Calculated properties

formula & space group & case & theory & remark & result \\
\hline
RuCoNiAl & - & (100) film, about 7 Å thick, with Pt for the outermost Al & vdW-DF-C09 & - & work function φ 4.88 eV \\
Pt$_{7}$CoGe$_{4}$ & Pm, No. 6 & - & PET-OMat-S (machine-learned potential) & - & Debye temperature Θ$_{D}$ from the average sound velocity 166.3 K \\
Ge$_{2}$Si & Pmm2, No. 25 & neutral V$_{\mathrm{Si}}$ (site 3 of 4), in the silicon-rich limit, using a cell of 48 atoms & HSE06 & doubtful: it includes the strain energy of another functional's geometry & formation enthalpy 3.65 eV \\
MgRbBO$_{3}$ & P2$_{1}$3, No. 198 & neutral B$_{\mathrm{i}}$, supercell of 24 atoms & r2SCAN & - & net μ$_{spin}$ per cell 1 μB; largest on-site spin moment 0.122 μB; median ħω of optical transitions 11.80 eV \\
SnMnSe$_{4}$ & P2/m, No. 10 & - & PET-OMat-S (machine-learned potential) & doubtful: it includes the strain energy of another functional's geometry & ΔH$_{f}$ -0.39 eV atom⁻¹ \\
PdCo$_{4}$(11$\bar{2}$0) surface & R$\bar{3}$m, No. 166 & thickness t = 7.6 Å & r2SCAN & - & density of states within about 0.2 eV of the Fermi energy 0.740 states/eV per atom; electron spin polarization in an energy window around E$_{F}$ -63.70 %; largest on-site spin moment 2.133 μB \\
Pt4PdCu4 & I4/mmm & - & HISS & - & density of states within about 0.4 eV of the Fermi energy 0.394 states/eV per atom \\
NiUB$_{4}$ & I4/mmm, No. 139 & C$_{\mathrm{B}}$ (3-fold site), 1 of 32 replaced & LDA & doubtful: it includes the strain energy of another functional's geometry & substitution energy 0.84 eV \\